{"formula": "AlHf2N", "sg": "R-3m", "case": "(11-20)-oriented surface, 4.7-Å-thick slab", "xc": "hybrid DFT (HSE06)", "workfunction [eV]": 3.50}